An O atom (bonded to 1 In and 2 Ga at 1.84 to 2.25 Å) in low-density a-InGaZnO4 model with ρ = 4.75 g·cm⁻³ (pristine structure from quench run 3) was studied in HSE06 on r²SCAN geometries (remark: such values missed their lab check; a learned potential made the glass), where its C_Q (e²qQ/h) of ¹⁷O equals 5.46 MHz.